Simulation summary

- bare GaN(10-10), Si atom (bonded to 3 C and Cl) of intact adsorbed SiMe3Cl, coverage 1.01 per nm²: r2SCAN ΔSCF on r2SCAN+rVV10 geometries (remark: not checked against measurements; at best metastable, as a reacted form is lower) Si 2p3/2 binding energy minus that of Si bonded to 3 C and one Cl in Si(CH3)3Cl gas -0.12 eV, initial-state Si 2p3/2 binding energy shift vs. Si bonded to 3 C and Cl in gas-phase SiMe3Cl 1.09 eV, final-state contribution to the Si 2p3/2 core-level shift vs. Si bonded to 3 C and Cl in gas-phase SiMe3Cl -1.21 eV
- bare m-HfO2(-111) surface, Si atom (bonded to 3 H and N; one of 2 alike) of intact adsorbed trisilylamine, coverage 0.76 per nm²: PBEsol ΔSCF on r2SCAN+rVV10 geometries (remark: not checked against measurements; at best metastable, as a reacted form is lower) Si 2p3/2 XPS chemical shift vs. the Si atom bonded to 3 H and N in the free SiH3(NSi2H6) molecule -0.74 eV